Simulation summary

Compound; Space group; Theory; Density [g/cm³]; Energy above competing phases [meV/atom]
monoclinic Nb1 O8 V3; Cm; r2SCAN+U; 4.25; 30